{"compound": "TaNbAsP", "space_group": "Cm", "method": "HSE", "remark": "doubtful: it includes the strain energy of another functional's geometry", "energy of mixing ΔE_mix (reference states: Nb2AsP and Ta2AsP, both in space group Cm) [meV/atom]": -0.256}
{"compound": "Ta3NbAs2P2", "space_group": "Cm", "method": "HSE", "remark": "doubtful: it includes the strain energy of another functional's geometry", "energy of mixing ΔE_mix (reference states: Nb2AsP and Ta2AsP, both in space group Cm) [meV/atom]": -0.380}